Simulation summary

We ran HSE06 ΔSCF on r2SCAN+rVV10 geometries on a surface Al atom (bonded to 3 O, and to Cl of the adsorbate; 1.7 Å below the adsorbate-free surface's top heavy atom) beside reacted BCl3 (split into BCl2 (on O) and Cl (on Al)) on hydroxylated α-Al2O3(0001), with 5.1 terminal OH and 5.1 bridging OH per nm² (coverage 0.73 per nm²) (remark: its lab check passed, but had no case like this; its calibration, in a metal, may not carry over; other products may be lower) and found that its Al 2p3/2 core ionization energy (relative to the vacuum level of the surface with no adsorbate, calibrated using one experimental peak) is 79.78 eV. We ran r2SCAN ΔSCF on r2SCAN+rVV10 geometries on a surface Al atom (bonded to 8 Al, and to O of the adsorbate; 0.2 Å above the adsorbate-free surface's top heavy atom) beside intact adsorbed HCOOH on uncovered (111) face of aluminum (coverage 0.91 per nm²) (remark: its lab check passed, but had no case like this) and found that its BE(Al 2p3/2) relative to the Fermi edge with single-line experimental calibration is 73.11 eV, its binding energy offset of the aluminum 2p3/2 photoemission peak from the substrate's own peak is 0.45 eV, its initial-state contribution to the Al 2p3/2 core-level shift relative to the substrate peak is 0.40 eV and its final-state contribution to the Al 2p3/2 core-level shift relative to the substrate peak is 0.05 eV. When a surface Al atom (bonded to 3 N, and to Cl of the adsorbate; 1.7 Å below the adsorbate-free surface's top heavy atom; one of 2 alike) beside intact adsorbed AlCl3 on F-covered AlN(0001) (3 F per 4 topmost Al) (coverage 1.00 per nm²) is calculated with r2SCAN ΔSCF on r2SCAN+rVV10 geometries (remark: its lab check passed, but had no case like this; the slab has an unscreened polarization field; partly dissociated, with a bond stretched by over 18%; the slab's own field lowers the top's lines by roughly 0.55 eV against the substrate's; its calibration, in a metal, may not carry over; at best metastable, as a reacted form is lower; a bond of the surface opens), the Al 2p3/2 core ionization energy (relative to the vacuum level of the surface with no adsorbate, calibrated using one experimental peak) is 80.21 eV.